Within r2SCAN meta-GGA, V<sub>Al</sub><sup>0</sup> in ScAlN<sub>2</sub> (space group Pmc2<sub>1</sub>, orthorhombic) (32-atom cell) is found to have a net spin moment of the cell of 1 μB and a largest spin moment on one atom of 0.324 μB.
V<sub>N</sub><sup>0</sup> (site 8 of 8) in In<sub>6</sub>GaAlN<sub>8</sub> (space group Pm, monoclinic) (32-atom cell) was studied in r²SCAN+rVV10 (remark: doubtful), where its net spin moment of the cell equals 0.500 μB and its largest spin moment on one atom equals 0.020 μB.